Computed values

compound & symmetry & system & functional & result \\
\hline
Al1 Ge1 Li1 O6 Si1 & P2 & (010) biaxial strain, ε = +1% & DFT-r2SCAN & effective mass of electrons 0.52 m_0 \\
Ba2 Ni3 Pt1 & R-3m & +1% strain applied along the [0001] axis & DFT-PBEsol & near-Fermi-level density of states (DOS, window half-width ≈ 0.2 eV) 0.510 states/eV per atom; strain energy 0.540 meV atom⁻¹; uniaxial stress (tension positive) 0.873 GPa \\